First-principles data

La2RuGa2 [C2/m]; DFT (r2SCAN); D(EF): 0.45 per eV per atom
Sc4NbZn5 [P4/mmm]; DFT (r2SCAN); unscreened plasma energy of the conduction electrons: 3.45 eV; lowest principal unscreened plasma frequency: 3.23 eV; lowest plasmon energy: 14.06 eV; solar absorptance at zero transmittance: 47 %; daylight transmittance of a 10 nm film: 26 %; spectral width of the hyperbolic regime: 0.00 eV
Ac2ONI [I-4m2]; r²SCAN+rVV10; energy above the convex hull: 0.0 meV atom⁻¹; cohesive energy: 5.81 eV/atom; ρ: 7.70 g/cc; formation enthalpy with spin-orbit coupling: -2.445 eV/atom
KAu4In6 [P-6m2]; DFT (r2SCAN); plasma frequency ωp: 5.08 eV; Fermi velocity vF (rms): 9.09 ×10⁵ m/s; λ × ρ0: 18.0 ×10⁻¹⁶ Ω m²; smallest principal plasma frequency: 4.52 eV; maximum Drude plasma frequency: 6.05 eV; resistivity–mean free path product along the best axis: 13.3 ×10⁻¹⁶ Ω m²
Mg4AgIn3 [P4/mmm]; DFT (r2SCAN); imaginary part of the dielectric constant due to interband transitions at 0.5 eV: 94; imaginary part of the dielectric constant due to interband transitions at 0.75 eV: 60; imaginary part of the dielectric constant due to interband transitions at 1 eV: 47; imaginary part of the dielectric constant due to interband transitions at 1.25 eV: 40; imaginary part of the dielectric constant due to interband transitions at 1.5 eV: 26; imaginary part of the dielectric constant due to interband transitions at 2 eV: 12
CsGdZnTeSe2 [Cmcm]; r²SCAN+rVV10; mean atomic volume: 33.3 Å3/atom
ErCrTeO6 [P-31c]; r²SCAN+U; EFG Vzz (Cr): 0.87 ×10²¹ V/m²; quadrupole asymmetry parameter for chromium: 0.02; Cr quadrupolar coupling magnitude: 3.14 MHz; highest ν_NQR(Cr): 1.57 MHz; EFG Vzz (Te): 3.07 ×10²¹ V/m²; quadrupole asymmetry parameter for tellurium: 0.03
Zr4Ru7As6 [Im-3m]; DFT (r2SCAN); NN Ru–As separation: 2.53 Å; NN Zr–Ru separation: 2.88 Å
Sc2CoNi [P4/mmm]; DFT (r2SCAN); unscreened plasma energy of the conduction electrons: 5.39 eV; lowest principal unscreened plasma frequency: 4.95 eV; lowest plasmon energy: 13.61 eV; solar absorptance at zero transmittance: 47 %; daylight transmittance of a 10 nm film: 36 %; spectral width of the hyperbolic regime: 0.00 eV
Na3V(SO4)3 [P-1]; r²SCAN+U; first-order pressure coefficient of the electronic gap: 14.8 meV/GPa; calculated derivative of the band gap with respect to ln V: -0.63 eV; calculated direct band gap deformation potential ∂Eg,dir/∂ln V: -0.63 eV; normalized volume derivative of the magnetic moment, (V/M)(dM/dV): 0.01; K: 42.7 GPa
YZr2Al2 [P4/mbm]; DFT (r2SCAN); L*: 72; a* coordinate in CIELAB color space: 1; color parameter b*: 2; metric chroma C*ab: 2
ScMo6S8 [P1]; DFT (r2SCAN); D(EF): 0.51 per eV per atom
Cr2PaMoO8 [C2]; r²SCAN+U; average Bader charge of Cr: 1.89 e; average Bader charge of Pa: 3.01 e; average Bader charge of Mo: 2.62 e; average Bader charge of O: -1.18 e
NbV3W [C2/m]; DFT (r2SCAN); average Bader charge of Nb: 0.02 e; average Bader charge of V: 0.38 e; average Bader charge of W: -1.17 e
SnTeSe [Pmn21]; r²SCAN+rVV10; DOS(EF) (with SOC): 0.12 per eV per atom
NiCu2Sn4 [C2/m]; DFT (r2SCAN); L*: 86; a* coordinate in CIELAB color space: 1; color parameter b*: 0.00; metric chroma C*ab: 1